Calculated properties

unpassivated TiN(100) surface, reaction Ta(NMe2)5 → Ta(NMe2)4* + NMe2* (dissociative adsorption), 1.16 nm² cell by RPBE//r2SCAN+rVV10 (remark: not checked against measurements) → adsorption energy before reaction (negative if bound) 2.33 eV, reaction energy (from the separated reactants to the product, at the best site found) 1.38 eV
(101) face of α-cristobalite (SiO₂) bearing 4.9 single silanols (≡Si–OH) per square nanometre, reaction Sn-O-H* + ZnEt2 → Sn-O-ZnEt* + C2H6 (next cycle's ligand exchange; following O-H* + SnCl4 → O-SnCl3* + HCl and then O-SnCl3* + H2O → O-SnCl2(OH)* + HCl and then O-SnCl2(OH)* + H2O → O-SnCl(OH)2* + HCl and then O-SnCl(OH)2* + H2O → O-Sn(OH)3* + HCl; the grafted Sn is bonded to one O and one OH of the surface), 1.63 nm² cell by rev-vdW-DF2//r2SCAN+rVV10 (remark: not checked against measurements; the starting surface has a lower form) → adsorption energy before reaction (negative if bound) -0.66 eV, reaction energy (from the separated reactants to the separated products) -1.34 eV, reaction energy (from the separated reactants to the separated products, at the best site found) -1.47 eV, reaction energy (from the separated reactants to the adsorbed products, before desorption) -1.59 eV, desorption energy of the gaseous product 0.24 eV
(2×1)-reconstructed Si(001) slab with the remaining surface sites capped by Cl atoms, reaction Si3H8(g) → Si3H7* + H* (dissociative adsorption) at the two atoms of one dimer (bare Si and bare Si), 2.36 nm² cell by r2SCAN+rVV10 (remark: not checked against measurements) → adsorption energy before reaction (negative if bound) -0.73 eV, reaction energy (from the separated reactants to the product) -2.54 eV
Ge(111) surface with each topmost Ge atom bonded to one H atom, etch step (*Ge)SiF3 + HF(g) → *GeH + SiF4(g) (HF breaking the last Si-Ge back bond), 1.25 nm² cell by RPBE//r2SCAN+rVV10 (remark: not checked against measurements) → adsorption energy before reaction (negative if bound) 0.03 eV, reaction energy (from the separated reactants to the separated products) -1.13 eV, reaction energy (from the separated reactants to the adsorbed products, before desorption) -1.01 eV, desorption energy of the gaseous product -0.12 eV
H-covered InN(0001̄) surface, reaction GaCH3(g) + H* → GaH(CH3)* (insertion in a surface bond) at a surface N atom, H on three top atoms in four, 1.30 nm² cell by HSE06-D3(BJ)//r2SCAN+rVV10 (remark: not checked against measurements) → adsorption energy before reaction (negative if bound) -1.63 eV, reaction energy (from the separated reactants to the product) -1.38 eV
clean SrO-terminated (001) surface of tetragonal SrTiO₃, etch step CF3I(g) → CF3 (on 1 O and 2 Sr) + I (on 2 Sr), with the surface's Ti-O, Sr-O and Sr-O parted (CF3I breaking its C-I bond), 1.21 nm² cell by r2SCAN+rVV10 (remark: not checked against measurements) → adsorption energy before reaction (negative if bound) -0.95 eV, reaction energy (from the separated reactants to the product) -3.68 eV
θ-TaN(0001), with a full layer of NH in the places of the next N, reaction N-TaCl4* + NH2 → N-TaCl3(NH2)* + Cl (ligand's substitution by a radical; following N-H* + TaCl5 → N-TaCl4* + HCl; the grafted Ta is bonded to one N of the surface), 0.89 nm² cell by rev-vdW-DF2//r2SCAN+rVV10 (remark: not checked against measurements; its electronic state is in doubt) → adsorption energy before reaction (negative if bound) -1.26 eV, reaction energy (from the separated reactants to the separated products) 0.31 eV, reaction energy (from the separated reactants to the adsorbed products, before desorption) -1.83 eV, desorption energy of the gaseous product 2.13 eV
(0001) face of beta-Si₃N₄ bearing 6.0 chlorine atoms and 6.0 NH groups per square nanometer, etch step (*N)2(*NH)SiCl + HF(g) → (*N)2SiClF + *NH2 (HF breaking the Si-N back bond (to *NH)), 1.50 nm² cell by HSE06-D3(BJ)//r2SCAN+rVV10 with a CCSD(T) cluster correction (remark: not checked against measurements) → adsorption energy before reaction (negative if bound) -0.12 eV
rutile-TiO₂(110), adsorbate-free, reaction AlMe3 → AlMe2* + Me* (dissociative adsorption), 1.15 nm² cell by r2SCAN+rVV10 (remark: not checked against measurements; sensitive to the slab's thickness) → adsorption energy before reaction (negative if bound) -1.57 eV, reaction energy (from the separated reactants to the product, at the best site found) -2.26 eV
fluorinated rutile SnO₂(110) slab with 9.3 surface F per nm², ligand transfer F* + Sn(acac)2 → acac* + SnF(acac), which hands acac to a top Sn atom (originally bonded to 5 O and 1 F), 1.29 nm² cell by rev-vdW-DF2//r2SCAN+rVV10 (remark: not checked against measurements; a structure isn't fully relaxed; its electronic state is in doubt; sensitive to the slab's thickness) → adsorption energy before reaction (negative if bound) -3.99 eV
unpassivated InP(110) surface, reaction WF6 → WF5* + F* (dissociative adsorption), 1.47 nm² cell by RPBE//r2SCAN+rVV10 (remark: not checked against measurements) → adsorption energy before reaction (negative if bound) 0.38 eV, reaction energy (from the separated reactants to the product) 0.48 eV
a-Si₂N₂O (1.7 NH₂ nm⁻², 3.4 OH nm⁻², 3.4 NH nm⁻²), etch step (*N)(*O)2SiF + HF(g) → (*N)(*O)SiF2 + *OH (HF breaking the Si-O back bond), at the Si that starts bonded to F at 1.59, O at 1.62, O at 1.62 and N at 1.70 Å, whose 1.62 Å bond breaks, 1.18 nm² cell by HSE06-D3(BJ)//r2SCAN+rVV10 (remark: not checked against measurements; one patch of a glass that a learned potential made; one site of one small amorphous model; the surface is metastable, as it has a lower form) → adsorption energy before reaction (negative if bound) -0.76 eV, reaction energy (from the separated reactants to the product, at the best site found) -0.35 eV
(0001) LaF₃, ligand transfer F* + Ga(CH3)3 → CH3* + GaF(CH3)2, which hands CH3 to a top La atom (originally bonded to 9 F), 1.33 nm² cell by r2SCAN+rVV10 (remark: not checked against measurements) → adsorption energy before reaction (negative if bound) -1.08 eV, reaction energy (from the separated reactants to the adsorbed products, before desorption) 0.56 eV
GaAs(110) clean surface, reaction Te(C2H5)2(g) → TeC2H5* + C2H5* (dissociative adsorption; TeC2H5 goes to the Ga atom and C2H5 to the As atom) at two bonded surface atoms (bare Ga and bare As), 1.35 nm² cell by ωB97M-V//r2SCAN+rVV10 (remark: not checked against measurements) → adsorption energy before reaction (negative if bound) -1.40 eV, reaction energy (from the separated reactants to the product) -1.65 eV
a-Al₂O₃ surface, F surface density 7.2 nm⁻², ligand transfer F* + Ga(NMe2)3 → NMe2* + GaF(NMe2)2, which hands NMe2 to a top Al atom (originally bonded to 2 O and 2 F), 1.11 nm² cell by HSE06-D3(BJ)//r2SCAN+rVV10 (remark: not checked against measurements; one patch of a glass that a learned potential made; the surface is metastable, as it has a lower form) → adsorption energy before reaction (negative if bound) -2.21 eV, reaction energy (from the separated reactants to the separated products) 0.19 eV, reaction energy (from the separated reactants to the adsorbed products, before desorption) -1.22 eV, desorption energy of the gaseous product 1.41 eV
H-covered AlN(0001)-2×2 with N adatoms, reaction H(g) + H* → H2(g) (abstraction by a radical) at a surface N adatom, 1.00 nm² cell by RPBE//r2SCAN+rVV10 (remark: not checked against measurements) → adsorption energy before reaction (negative if bound) 0.03 eV, reaction energy (from the separated reactants to the separated products) 0.33 eV, reaction energy (from the separated reactants to the adsorbed products, before desorption) 0.34 eV, desorption energy of the gaseous product 0.00 eV
(110) ZnF₂, ligand transfer F* + Si(CH3)3(NMe2) → NMe2* + SiF(CH3)3, which hands NMe2 to a top Zn atom (originally bonded to 5 F), 1.65 nm² cell by r2SCAN+rVV10 (remark: not checked against measurements) → adsorption energy before reaction (negative if bound) -1.70 eV, reaction energy (from the separated reactants to the separated products) 0.05 eV, reaction energy (from the separated reactants to the adsorbed products, before desorption) -0.56 eV, desorption energy of the gaseous product 0.60 eV, reaction energy (from the separated reactants to the separated products, in the surface's lowest form found) -0.15 eV
fluorinated monoclinic ZrO2(-111), with 18.0 F per nm², ligand transfer F* + AlCl(CH3)2 → Cl* + AlF(CH3)2, which hands Cl to a top Zr atom (originally bonded to 5 F and 3 O; already with 1 Cl in place of as many F), 1.33 nm² cell by RPBE//r2SCAN+rVV10 (remark: not checked against measurements; the starting surface has a lower form; the surface is metastable, as it has a lower form) → adsorption energy before reaction (negative if bound) -0.04 eV, reaction energy (from the separated reactants to the adsorbed products, before desorption) 0.63 eV
bare Pd(111) surface, reaction MoCl5 → MoCl4* + Cl* (dissociative adsorption), 1.05 nm² cell by rev-vdW-DF2//r2SCAN+rVV10 (remark: not checked against measurements; its electronic state is in doubt) → adsorption energy before reaction (negative if bound) -3.24 eV, reaction energy (from the separated reactants to the product) -3.32 eV, reaction energy (from the separated reactants to the product, at the best site found) -3.47 eV
hydroxylated wurtzite ZnO(0001) with 5.6 bridging OH/nm², reaction O-Sn(iPr)(NMe2)2* + H2O → O-Sn(iPr)(NMe2)(OH)* + HNMe2 (co-reactant's ligand exchange; following O-H* + Sn(iPr)(NMe2)3 → O-Sn(iPr)(NMe2)2* + HNMe2; the grafted Sn is bonded to one O and one OH of the surface), 1.08 nm² cell by r2SCAN+rVV10 (remark: not checked against measurements; the polar slab has an unscreened field) → adsorption energy before reaction (negative if bound) -1.19 eV, reaction energy (from the separated reactants to the separated products) -0.04 eV, reaction energy (from the separated reactants to the separated products, at the best site found) -0.89 eV, reaction energy (from the separated reactants to the adsorbed products, before desorption) -1.04 eV, desorption energy of the gaseous product 1.00 eV
glassy AlOF, ligand transfer F* + GeCl4 → Cl* + GeFCl3, which hands Cl to a top Al atom (originally bonded to 4 F and 2 O), 1.39 nm² cell by RPBE//r2SCAN+rVV10 (remark: not checked against measurements; one site of one small amorphous model; the starting site has a lower form) → adsorption energy before reaction (negative if bound) 0.39 eV, reaction energy (from the separated reactants to the separated products) 0.53 eV, reaction energy (from the separated reactants to the adsorbed products, before desorption) 0.52 eV, desorption energy of the gaseous product 0.00 eV
Si₀.₅Ge₀.₅(100) surface whose Si–Ge dimers bear OH on the Si end and H on the Ge end, on alternate sides of the row, etch step (*GeH)(*Si)2Si(OH) + HF(g) → (*Si)2SiF(OH) + *GeH2 (HF breaking the Si-Ge dimer bond), at a site where one Si atom starts bonded to O at 1.66, Si at 2.35, Si at 2.37, Ge at 2.47 Å, 1.22 nm² cell by r2SCAN+rVV10 (remark: not checked against measurements; one random arrangement of the alloy) → adsorption energy before reaction (negative if bound) -0.69 eV, reaction energy (from the separated reactants to the product) -1.57 eV